{"compound": "ZnAg2GeS4", "space_group": "Pc, monoclinic", "system": "with the lattice vectors of Ag2ZnSiS4", "method": "DD-PBE0", "calculated min. direct gap [eV]": 2.374, "lab value": "unstrained ZnAg2GeS4 (tetragonal, I-42m): band gap 2.5 eV"}
{"compound": "scheelite-type zirconium germanate", "system": "-0.75% biaxial strain parallel to (001)", "method": "PBEsol", "calculated min. direct gap [eV]": 4.144}
{"compound": "ordered Ga0.625In0.375N", "space_group": "P3m1, trigonal", "method": "vdW-DF-cx", "calculated min. direct gap [eV]": 0.421}
{"compound": "ordered Sn0.1Ge0.3Si0.6", "space_group": "I-4m2, tetragonal", "system": "uniaxial strain ∥ [110]: -2%", "method": "MGGAC", "calculated min. direct gap [eV]": 0.890}
{"compound": "CsClF6", "space_group": "R-3m, rhombohedral", "system": "uniaxial strain ∥ [11-20]: -1%", "method": "SCAN+rVV10", "calculated min. direct gap [eV]": 3.576}
{"compound": "Al2GeSe", "space_group": "I-42d, tetragonal", "system": "+2% biaxial strain parallel to (001)", "method": "rSCAN", "calculated min. direct gap [eV]": 1.549}
{"compound": "YCd2SbO6", "space_group": "R3", "method": "HISS", "calculated min. direct gap [eV]": 4.466}
{"compound": "K2LiYI6", "space_group": "R3", "method": "HSE06", "calculated min. direct gap [eV]": 4.386}